Pr$_{3}$Rh$_{4}$Pb$_{13}$ in Pm$\bar{3}$n by r2SCAN → volume 25.7 Å³/atom
Rb$_{2}$PdBr$_{4}$ (rubidium tetrabromopalladate(II)) in P4/mmm by r²SCAN+rVV10 → volume 35.9 Å³/atom